Computed values

| Formula | Symmetry | Case | Method | Result | experiment |
|---|---|---|---|---|---|
| PdNiGe | Pmn21 | (100) surface, 5.8 Å film | PBEsol | electron work function 4.75 eV | - |
| ZrO₂ | P4₂/nmc, tetragonal | - | PBE | formation energy from the elements -3.42 eV per atom | ZrO2 (baddeleyite, P21/c): formation enthalpy -262.7 kcal/mol |
| HfZr₂TaS₈ | P2, monoclinic | - | PBE+D3(BJ) | cell volume per atom 20.8 A^3/atom | - |
| rhombohedral LiNbO₃ | R3c, rhombohedral | neutral Li on the Nb site, calculated in a cell of 40 atoms | PBEsol | total magnetic moment per cell 4 μ_B; largest local magnetic moment (spin contribution) 0.769 μ_B | - |